Computed values

crystal	symmetry	theory	volume [Å³ per atom]
cesium thallium molybdenum chloride (Cs2TlMoCl6)	Fm-3m	r2SCAN+U+rVV10	32.2